First-principles data

clean RuAl(110), ordered monolayer of the thiol C6H5F9S (R-SH → RS* + ½ H2, R = 1H,1H,2H,2H-perfluorohexyl), 2-molecule cell, 2.28 molecules/nm² / r2SCAN+rVV10 on rev-vdW-DF2 geometries (remark: this kind of calculation missed its lab check; r2SCAN+rVV10's magnetism here may be an artefact; such changes were mostly too negative) / work function change upon coating -0.06 eV
anatase TiO2 (I41/amd) containing 1.8×10²¹ cm⁻³ substitutional Si on Ti sites (6.25% site fraction), neutral dopants in a periodic supercell, undoped r2SCAN lattice parameters, without SOC / TASK on r2SCAN geometries (remark: not checked against measurements) / doping-induced shift of the lowest sublevel of the split valence band edge -0.036 eV / lowest-sublevel spectral weight of the split valence band edge E_v 54 % / E_v(doped) − E_v(undoped) for the second-lowest sublevel of the split edge 0.221 eV / spectral weight carried by the second-lowest component of the split valence band maximum 40 %